DFT results

Within r2SCAN, Ti2Cr4Al3C3 (#15) is found to have a maximum integrated spin magnetization within an atomic sphere of 1.31 μ_B and an energy difference E_non-AM − E_AM between the most stable non-altermagnetic and altermagnetic orders of -91 meV per magnetic atom.
Fe2SnP (#59) was studied in r2SCAN, where its maximum integrated spin magnetization within an atomic sphere equals 2.06 μ_B and its energy difference E_non-AM − E_AM between the most stable non-altermagnetic and altermagnetic orders equals -102 meV per magnetic atom.
Within r2SCAN, Sc4HfAl2 (#166) is found to have a maximum integrated spin magnetization within an atomic sphere of 0.32 μ_B.
Within r2SCAN, CoNi5Cu2 (I4/mmm) is found to have a maximum integrated spin magnetization within an atomic sphere of 2.12 μ_B.
Within r2SCAN, FeRhSb4 (P-1) is found to have a maximum integrated spin magnetization within an atomic sphere of 1.90 μ_B.
Sr2CrO3Cl (#129) was studied in r2SCAN+U, where its maximum integrated spin magnetization within an atomic sphere equals 2.28 μ_B.
La3CoSi2 (Pnma) was studied in r2SCAN, where its maximum integrated spin magnetization within an atomic sphere equals 1.10 μ_B and its energy difference E_non-AM − E_AM between the most stable non-altermagnetic and altermagnetic orders equals -1.9 meV per magnetic atom.
Within r2SCAN, Ti5VIr6 (#71) is found to have a maximum integrated spin magnetization within an atomic sphere of 1.50 μ_B.
TiV2O4 (#227) was studied in r2SCAN+U, where its maximum integrated spin magnetization within an atomic sphere equals 2.13 μ_B and its energy difference E_non-AM − E_AM between the most stable non-altermagnetic and altermagnetic orders equals -2.7 meV per magnetic atom.
UOs2Si2 (#139) was studied in r2SCAN, where its maximum integrated spin magnetization within an atomic sphere equals 2.14 μ_B.
LiAgOsBr6 (#163) was studied in r2SCAN+rVV10, where its maximum integrated spin magnetization within an atomic sphere equals 1.18 μ_B.
Within r2SCAN, LaFe6Si6 (#191) is found to have a maximum integrated spin magnetization within an atomic sphere of 2.39 μ_B and an energy difference E_non-AM − E_AM between the most stable non-altermagnetic and altermagnetic orders of -290 meV per magnetic atom.
Ba3Ta4MoO15 (#127) was studied in r2SCAN+U, where its maximum integrated spin magnetization within an atomic sphere equals 1.14 μ_B, its average spin splitting in the highest 1 eV of occupied states equals 0.000 eV, its avg. spin splitting (CBM to CBM + 1 eV) equals 0.007 eV and its energy difference E_non-AM − E_AM between the most stable non-altermagnetic and altermagnetic orders equals 0.2 meV per magnetic atom.
Within r2SCAN+U, MoP2O7 (#5) is found to have a maximum integrated spin magnetization within an atomic sphere of 1.13 μ_B.
Tl3NpTe4 (#65) was studied in r2SCAN+rVV10, where its maximum integrated spin magnetization within an atomic sphere equals 3.64 μ_B.
LaMn2C2 (#70) was studied in r2SCAN, where its maximum integrated spin magnetization within an atomic sphere equals 2.24 μ_B and its energy difference E_non-AM − E_AM between the most stable non-altermagnetic and altermagnetic orders equals -135 meV per magnetic atom.